{"formula": "monolayer HfSe2 on a polar monolayer of CuBiP2Se6", "case": "√3×√3 on 1×1 cells, rotated by 30°, the polar layer strained to fit, as the polar layer's dipole switches from away from HfSe2 to toward it", "xc": "r2SCAN+rVV10", "remark": "not checked against measurements", "energy change ΔE [meV Å⁻²]": -0.60, "shift of the electrostatic potential in the vacuum above relative to that in the vacuum below [V]": 0.585, "change in valence band offset (HfSe2 VBM minus polar-layer VBM) [eV]": -0.283, "change in the conduction band discontinuity ΔEc (HfSe2 minus polar layer) [eV]": -0.284, "change in the atom-averaged electrostatic potential difference V(HfSe2) − V(polar layer) [V]": 0.288}